We ran DFT (PBE) on the V$_\text{Cd}^{0}$ defect in Cd$_{2}$Sn$_{3}$O$_{8}$ [C2/m] (26 atoms per supercell) and found that its computed widest gap near the Fermi level is 1.137 eV and its computed gap between filled and empty levels is 0.000 eV.